Simulation summary

formula  space group  system  functional  remark  result
B<sub>6</sub>P<sub>2</sub>AsSb<sub>3</sub>  #156  neutral antimony vacancy (site 1 of 3), calculated in a cell of 48 atoms  TASK  -  net μ<sub>spin</sub> per cell 1.034 μB; largest local spin magnetic moment μ<sub>spin</sub> 0.359 μB
MgHgZn2S4  I-42m  Cu substituting for Hg, 1 in 4  EV93  doubtful  net μ<sub>spin</sub> per cell 0.425 μB; largest local spin magnetic moment μ<sub>spin</sub> 0.190 μB
HfBr<sub>2</sub>I<sub>2</sub>  #2  tellurium at the iodine position, on 1 of 12 sublattice sites  LDA  -  net μ<sub>spin</sub> per cell 0.999 μB; largest local spin magnetic moment μ<sub>spin</sub> 0.354 μB
FeScBa<sub>2</sub>O<sub>6</sub>  #225  neutral scandium vacancy, calculated in a cell of 40 atoms  PBEsol  not the ground state; doubtful: the cell isn't fully relaxed  net μ<sub>spin</sub> per cell 11.71 μB; largest local spin magnetic moment μ<sub>spin</sub> 2.139 μB
InLiRb<sub>2</sub>F<sub>6</sub>  #225  calcium at the rubidium position, on 1 of 8 sublattice sites  r2SCAN  -  net μ<sub>spin</sub> per cell 1 μB
GaAl7P8  P-42m  neutral Al vacancy (site 2 of 4), 64-atom cell  PBEsol  -  net μ<sub>spin</sub> per cell 2.992 μB; largest local spin magnetic moment μ<sub>spin</sub> 0.318 μB
PbCaSr  #62  indium at the lead position, on 1 of 8 sublattice sites  r2SCAN  -  net μ<sub>spin</sub> per cell 0.935 μB; largest local spin magnetic moment μ<sub>spin</sub> 0.232 μB
Sn<sub>6</sub>SiO<sub>8</sub>  #216  bismuth at the tin position, 8.33% Bi doping  WC  doubtful  net μ<sub>spin</sub> per cell 0.333 μB; largest local spin magnetic moment μ<sub>spin</sub> 0.026 μB